Computed values

According to r²SCAN, a 2D sheet of MgPSe<sub>3</sub> has a VBM depth below vacuum of 6.27 eV.
At the r²SCAN level, the (110) face of ordered Sr<sub>0.8</sub>Ca<sub>0.2</sub>O (I4/m) (11.3 Å film) shows a VBM depth below vacuum of 3.50 eV.
According to rVV10, a 2D sheet of Cl<sub>3</sub>Co (C2/m) (2 layers) has a VBM depth below vacuum of 6.72 eV.
According to r²SCAN, a neutral vacant tin site in a sheet of S<sub>4</sub>Se<sub>2</sub>Sn<sub>3</sub> (36-atom cell) (remark: doubtful) has a VBM depth below vacuum of 6.18 eV.
According to r²SCAN, a (100) thin film of As<sub>2</sub>SrZn<sub>2</sub> (about 8 Å thick (on the ordered crystal's own axes), with P for the outermost As) has a VBM depth below vacuum of 3.68 eV.
According to HSEsol, the (010) surface of Cs4IrO4 (C2/m) (13.3 Å film) has a VBM depth below vacuum of 3.82 eV.
According to HSE12, the (11-20) face of GaInTe (P3m1) (4.2 Å film) (remark: doubtful: this k-mesh is coarse for a metal) has a VBM depth below vacuum of 4.48 eV.
According to HISS, a 2D sheet of S<sub>6</sub>TiZr<sub>2</sub> (C2/m) (2 layers) has a VBM depth below vacuum of 7.24 eV.
At the r²SCAN level, the (11-20) surface of MgZn2O3 (P-3m1) (7.5 Å film) shows a VBM depth below vacuum of 4.91 eV.
According to r2SCAN+SOC, the (100) surface of Ge5Si (P21/m) (13.8 Å film, hydrogen-capped) has a VBM depth below vacuum of 4.56 eV.
According to GGA-PBEsol, the (100) face of LiO<sub>2</sub>RbZn (C2/m) (14.3 Å film) has a VBM depth below vacuum of 2.93 eV.
According to GGA-PBEsol, the (100) surface of B5As3Sb2 (C2) (15.7 Å film) has a VBM depth below vacuum of 5.28 eV.
At the SCAN level, the (110) face of PS<sub>4</sub>Sb (C222<sub>1</sub>) (5.4 Å film) shows a VBM depth below vacuum of 6.19 eV.
According to rev-vdW-DF2, a 2D sheet of OTl<sub>2</sub> (R-3m) (2 layers) has a VBM depth below vacuum of 4.91 eV.
According to DFT-LDA, the (010) surface of HgZn2Te3 (Imm2) (6.6 Å film) has a VBM depth below vacuum of 5.05 eV.
According to r2SCAN+rVV10, the (11-20) face of Hf<sub>2</sub>NiPtSi<sub>2</sub> (R3m) (8.3 Å film) has a VBM depth below vacuum of 4.20 eV.
According to HSE, the (010) face of Pb<sub>4</sub>S<sub>3</sub>Se<sub>2</sub>Sn (Cm) (8.4 Å film) has a VBM depth below vacuum of 4.87 eV.
At the GGA-PBEsol level, a 2D sheet of Hf<sub>2</sub>S<sub>4</sub>Se<sub>2</sub>Zr (Cm) (2 layers) shows a VBM depth below vacuum of 5.94 eV.
At the PBEsol+D3 level, the (010) surface of BaHOBr (Pnma) (10.8 Å film) shows a VBM depth below vacuum of 5.69 eV.
At the HISS level, the (010) face of ordered In<sub>0.6</sub>Ga<sub>0.4</sub>P<sub>0.8</sub>Sb<sub>0.2</sub> (Cm) (8.2 Å film) shows a VBM depth below vacuum of 5.82 eV.
At the HSE level, the (010) face of AsBi<sub>2</sub>S<sub>2</sub> (C2/m) (6.1 Å film) shows a VBM depth below vacuum of 5.33 eV.
According to HSE, the (10-11) surface of HoOF (R-3m) (6.4 Å film) has a VBM depth below vacuum of 8.19 eV.
According to DFT-LDA, the (001) face of Cl<sub>2</sub>IRbSn (P2<sub>1</sub>/m) (8.2 Å film) (remark: doubtful: the cell's symmetry or starting geometry may have kept it from a lower structure) has a VBM depth below vacuum of 5.42 eV.
According to N12-SX, the (010) surface of CdHg2S2Se (Cmc21) (7.3 Å film) has a VBM depth below vacuum of 5.94 eV.